{"compound": "a-InGaZnO4", "system": "O atom (bonded to 3 In and 1 Ga; 2.98 Å from the defect) at interstitial H (charge -1; as H on metal; nearest metals Zn at 1.6 Å, In at 2.1 Å, Zn at 2.8 Å, In at 3.0 Å and Ga at 3.3 Å)", "method": "r2SCAN meta-GGA", "remark": "such values missed their lab check; a learned potential made the glass; usually not the lowest form at this charge", "¹⁷O quadrupole coupling constant (C_Q) [MHz]": 3.63, "asymmetry ηQ of the quadrupole coupling tensor": 0.21}
{"compound": "β-ZrF4 (-111) surface", "system": "ligand transfer F* + SiHCl(CH3)2 → Cl* + SiHF(CH3)2, which hands Cl to a top Zr atom (originally bonded to 6 F), periodic surface cell, 1.80 nm² in area", "method": "transition-state theory on RPBE//r2SCAN+rVV10", "remark": "r2SCAN+rVV10 missed its lab check on barriers; the barrier may be largely the molecule's release from another site", "log10 of the rate in s⁻¹ at which a free site reacts over the barrier with the gas at 1 Torr, 150 °C": -14.2, "log10 of the rate in s⁻¹ at which a free site reacts over the barrier with the gas at 1 Torr, 250 °C": -11.4, "log10 of the rate in s⁻¹ at which a free site reacts over the barrier with the gas at 1 Torr, 350 °C": -9.5}
{"compound": "gas-phase dissociation HfCl2(OiPr)⁺ → HfCl2⁺ + OiPr", "method": "ωB97M-V//ωB97X-D3(BJ)", "remark": "not checked against measurements", "E_diss at 0 K [eV]": 5.89}
{"compound": "Si substituting for Al at the Σ3 (112)[1-10] symmetric tilt grain boundary in L12 Al3Sc", "system": "one solute atom per 1.64 nm²", "method": "DFT (PBEsol)", "remark": "not checked against measurements", "ΔE_seg for the lowest-energy segregation site, bulk Al3Sc substitutional reference (negative = attractive) [eV]": -0.58}